Task: estimate the r2SCAN result for the (1 0 0) surface plane of C2CoEr (Amm2) (outermost layer a half layer of Er, subsurface CoC2).
Answer: surface energy 2.05 J/m²

Q: What does HSE06 give for a hydrogen–vacancy defect pair (H_i–v_Mg) in periclase (MgO)?
A: The binding energy (positive if they attract) (Fermi level at the valence band's top) is 1.54 eV, the binding energy (positive if they attract) (Fermi level at mid-gap) is 2.77 eV, the binding energy (positive if they attract) (Fermi level at the conduction band's bottom) is -0.55 eV and the binding energy (positive if they attract) (between neutral defects) is 7.20 eV.

Q: What does r2SCAN+rVV10 with HSE06 band edges give for a missing sulfur atom (v_S) in MoSSe (P-3m1) (at the chemical potential limit most favorable to the defect)?
A: The formation energy with Fermi level in mid gap is 1.87 eV.

Q: What does HSE06 give for the (2 0 -1) surface plane of Ba2O8P2Pd (C2/m) (outermost layer Ba, subsurface O, from the bulk band edges)?
A: The ionization energy is 5.29 eV.